r2SCAN meta-GGA run on Al₂Ta₆O₁₁ in P3̄m1 finished: bulk modulus = 225 GPa
r2SCAN meta-GGA run on Ca₅Sn₂Ge₂Te₃ in P4/mmm finished: volume = 29.1 Å³/atom
phonons alone in r2SCAN, at 300 K run on NiPd2GaTe2 in P63/mmc finished: mean free path of electrons at 300 K in r2SCAN = 5.1 nm
r2SCAN meta-GGA run on skutterudite PrRu₄P₁₂ finished: bulk modulus = 174 GPa [observed: bulk modulus = 207 GPa (filled skutterudite)]
r2SCAN, for the best-conducting or the mean polarisation run on Na₄Bi₂O in P2/m, wavelength: 633, thickness: 10 finished: energy of the lowest plasmon for the best-conducting or the mean polarisation = 3.49 eV
r2SCAN meta-GGA run on LiCaH₃ in Pnma finished: density = 1.61 g/cm³, cohesive energy = 2.71 eV/atom
DFT (PBEsol) run on LaZnGa₂AlP₄O in P3m1 finished: volume = 19.5 Å³/atom
r2SCAN meta-GGA run on MoCrC₂ in P6̄m2, (112̄0) surface, no spin finished: work function = 4.26 eV
HSE06 hybrid DFT run on MgTa₂S₄ in Pnnm finished: calculated least direct gap = 1.36 eV, density = 6.87 g/cm³, energy above competing phases = -19 meV/atom
r2SCAN meta-GGA run on LaTaO₄ in P2₁/c finished: bulk modulus = 136 GPa
r2SCAN+rVV10 run on GaO(NO₃) in Pca2₁, (010) surface finished: ionization potential = 8.98 eV
r2SCAN meta-GGA run on ScAlO3 in R3c, (11-20) surface finished: surface energy = 1.73 J/m2
r2SCAN meta-GGA run on monoclinic Gd₂O₃, (201̄) surface finished: surface energy = 0.87 J/m2
r2SCAN+rVV10, without spin-orbit coupling, at 300 K run on HfSn₂S₄ in Pnma finished: density-of-states mass of the electrons = 2.59 mₑ, density-of-states mass of the holes = 1.66 mₑ
r2SCAN meta-GGA run on V₅Ga₂C₃ in R3̄m finished: shear modulus = 143 GPa, Young's modulus = 348 GPa
r2SCAN meta-GGA run on YCuSi in P6₃/mmc finished: formation energy = -0.74 eV/atom
DFT-LDA run on YZrN₂ in R3̄m finished: magnetic moment = 0.00 μB/atom
r2SCAN with the gap of HSE06, with independent particles run on LaBiO₂Te in Cmcm finished: film's extinction coefficient k at 248 nm = 2.03, film's refractive index n at 248 nm = 2.28
the Bethe-Salpeter equation (on r2SCAN's bands) run on Ca₇Ge₄Cl₂₈ in P1̄, gap: G0W0 finished: binding energy of the lowest singlet exciton by the Bethe-Salpeter equation = 1.975 eV, height of the first bright exciton above the lowest singlet = 87 meV, separation of the lowest singlet from the first that isn't dark = 87 meV, total oscillator strength of the first bright exciton = 0.30 per nm³, best-polarised oscillator strength of the first bright exciton = 0.9 per nm³, height of the lowest singlet exciton above the lowest triplet = 865.0 meV
r2SCAN+rVV10 run on TlHg₂Cl₅ in P2₁/m, (101̄) surface finished: surface energy = 0.25 J/m2
AMSET without the carriers' screening of phonons (r2SCAN's bands fitted to HSE06's, with spin-orbit coupling) run on KTlIn₂TeSe₃ in P2₁, temperature: 600, bands: hse06, carriers: electrons, doping: 19 finished: mobility of electrons at 600 K by AMSET = 10 cm²/(V s), mobility of electrons at 600 K by AMSET along the second-best axis = 7 cm²/(V s), share of polar phonons in the pure crystal's scattering of electrons at 600 K = 97 %, rate at which polar phonons scatter electrons in the pure crystal at 600 K = 321.8 per ps, mobility with 10¹⁹ electrons per cm³ at 600 K by AMSET = 10 cm²/(V s), conductivity with 10¹⁹ electrons per cm³ at 600 K by AMSET = 16 S/cm
r2SCAN meta-GGA run on Cs₄Ti₃SiB₄O₁₆ in I4̄2m, (101) surface finished: surface energy = 0.91 J/m2
r2SCAN meta-GGA run on Li2Nb3N4 in R-3m finished: bulk modulus = 196 GPa
r2SCAN meta-GGA run on LuCuO₂ in R3̄m, temperature: 300 finished: lattice thermal conductivity along c at 300 K by the Boltzmann equation in r2SCAN = 22.14 W/(m K)